DFT results

La4Tc3O10(OH)4 (C2, no. 5) by r²SCAN+rVV10 => largest atomic magnetic moment 1.71 μ_B, net magnetization 0.00 T, energetic preference for ferromagnetism over the lowest-lying alternative ordering -39 meV per magnetic atom
MgMnScO4 (R3m, no. 160) by r²SCAN+U (remark: the magnetic order is undecided) => largest atomic magnetic moment 3.24 μ_B, net magnetization 0.20 T, energetic preference for ferromagnetism over the lowest-lying alternative ordering -66 meV per magnetic atom
Sr2Co2ScN3 (C2/m, no. 12) by DFT (r2SCAN) => largest atomic magnetic moment 1.73 μ_B, net magnetization 0.00 T, abs((N_↑ − N_↓)/(N_↑ + N_↓)) at EF 0.00 %, energetic preference for ferromagnetism over the lowest-lying alternative ordering -254.5 meV per magnetic atom
Cr2Sn2S5 (C2/m, no. 12) by r²SCAN+rVV10 (remark: the magnetic order is undecided) => largest atomic magnetic moment 2.89 μ_B, net magnetization 0.34 T, energetic preference for ferromagnetism over the lowest-lying alternative ordering 0.0 meV per magnetic atom
Mg3Ti2VN6 (C2/m, no. 12) by DFT (r2SCAN) => largest atomic magnetic moment 0.70 μ_B, net magnetization 0.00 T, abs((N_↑ − N_↓)/(N_↑ + N_↓)) at EF 0.00 %, energetic preference for ferromagnetism over the lowest-lying alternative ordering -7 meV per magnetic atom
FeMoO4F (C2/c) by DFT (r2SCAN) => largest atomic magnetic moment 3.91 μ_B, net magnetization 0.00 T, energetic preference for ferromagnetism over the lowest-lying alternative ordering -104 meV per magnetic atom
FeZrF7 (C2/m) by r²SCAN+U+rVV10 => largest atomic magnetic moment 4.09 μ_B, net magnetization 0.00 T, energetic preference for ferromagnetism over the lowest-lying alternative ordering -51 meV per magnetic atom
Ca3Ru (C2/m) by DFT (r2SCAN) => largest atomic magnetic moment 0.08 μ_B, net magnetization 0.00 T, abs((N_↑ − N_↓)/(N_↑ + N_↓)) at EF 0.00 %, energetic preference for ferromagnetism over the lowest-lying alternative ordering -24 meV per magnetic atom
Y2Ni2O5 (P21/m, no. 11) by r²SCAN+U => largest atomic magnetic moment 1.65 μ_B, net magnetization 0.00 T, energetic preference for ferromagnetism over the lowest-lying alternative ordering -41 meV per magnetic atom
Co2NbMoS6 (P3m1, no. 156) by r²SCAN+rVV10 => largest atomic magnetic moment 1.95 μ_B, net magnetization 0.00 T, abs((N_↑ − N_↓)/(N_↑ + N_↓)) at EF 0.00 %, energetic preference for ferromagnetism over the lowest-lying alternative ordering -50 meV per magnetic atom
Cu3VO6 (P-1) by DFT (r2SCAN) => largest atomic magnetic moment 0.63 μ_B, net magnetization 0.00 T, energetic preference for ferromagnetism over the lowest-lying alternative ordering -4 meV per magnetic atom
ScHfTi2CoPd11 (Amm2, no. 38) by DFT (r2SCAN) (remark: the magnetic order is undecided) => largest atomic magnetic moment 1.79 μ_B, net magnetization 0.07 T, abs((N_↑ − N_↓)/(N_↑ + N_↓)) at EF 56 %, energetic preference for ferromagnetism over the lowest-lying alternative ordering 1 meV per magnetic atom